a dielectric-dependent hybrid with spin–orbit coupling run on interface of BaSn0.25Ti0.75O3 with BaSnO3 (substrate: SrHfO3(001)) (remark: this method failed a lab check: barrier for electrons) finished: CBO (second layer − the first layer) = -0.676 eV
r²SCAN+rVV10 run on interface between Fe (110) and La-terminated La2SiO5 (010) finished: interfacial distance = 1.79 Å
r²SCAN+rVV10 run on orthorhombic BaPd (010)/SiC (110) [F-43m] stack (remark: this method failed a lab check: work of separation) finished: work of separation W_sep = 1.53 J/m^2
r²SCAN+rVV10 run on hexagonal NiSb (10-10)/W (100) [Im-3m] stack, fit 2 finished: work of separation W_sep = 3.33 J/m^2, shortest nearest-neighbour distance across the interface = 2.57 Å, work function difference (film minus the substrate) = 0.345 eV
r²SCAN+rVV10 run on Cmcm TiSi2(010) on Fm-3m Cu(100) finished: work of separation W_sep = 4.10 J/m^2, shortest nearest-neighbour distance across the interface = 2.39 Å, work function difference (film minus the substrate) = -0.379 eV
r²SCAN+rVV10 with HSE06 band edges run on orthorhombic Sb2S3 (100) covered by trigonal Si3N4 (10-10) finished: VBO (film − the substrate) = -0.465 eV, CBO (film − the substrate) = 3.89 eV
r²SCAN+rVV10 run on cubic BaF2 (110)/tetragonal CuInS2 (110) stack finished: work of separation W_sep = 0.550 J/m^2, shortest nearest-neighbour distance across the interface = 2.09 Å, dipole potential step across the interface = -2.05 eV
r²SCAN with HSE06 band edges run on Hf3Nb gate on a-HfO2 (remark: a learned potential made the glass; doubtful) finished: Φ_Bp = 4.30 eV
r²SCAN+rVV10 with HSE06 band edges run on Fm-3m MgSe(100) on I-42d CuInS2(110) finished: VBO (film − the substrate) = -0.699 eV, CBO (film − the substrate) = 0.650 eV
r²SCAN+rVV10 run on Pm-3m TiTc(100) on Fm-3m Cu(111), fit 3 finished: work of separation W_sep = 3.78 J/m^2, shortest nearest-neighbour distance across the interface = 2.54 Å, work function difference (film minus the substrate) = -0.609 eV
r²SCAN+rVV10 run on hexagonal NbB2 (0001)/trigonal La2O2Se (0001) stack (remark: this method failed a lab check: work of separation) finished: work of separation W_sep = 1.88 J/m^2
r²SCAN+rVV10 run on cubic NiO (100)/cubic Si (100) stack finished: shortest nearest-neighbour distance across the interface = 1.73 Å, dipole potential step across the interface = -1.11 eV
r²SCAN+rVV10 run on interface between Ni (001) and K-terminated KMgF3 (001) (remark: this method failed a lab check: a work of adhesion's change between two substrates) finished: work of separation W_sep = 0.340 J/m^2, adhesion energy W_ad (capped at twice the metal's surface energy) = 0.335 J/m^2, Young's contact angle = 152 deg
r²SCAN+rVV10 run on rhombohedral GeTe (11-20)/cubic CrN (100) stack finished: work of separation W_sep = 0.877 J/m^2, shortest nearest-neighbour distance across the interface = 2.61 Å, dipole potential step across the interface = 0.403 eV
r²SCAN+rVV10 with HSE06 band edges run on cubic SrTiO3 (100) covered by orthorhombic InVO4 (011) finished: VBO (film − the substrate) = -1.26 eV, CBO (film − the substrate) = 0.0561 eV
r²SCAN+rVV10 with HSE06 band edges run on P213 CoSi(111) on P63/mmc MoS2(0001) (remark: this method failed a lab check: a barrier's change between two metals on one substrate) finished: Φ_Bn = 0.674 eV, Φ_Bp = 0.772 eV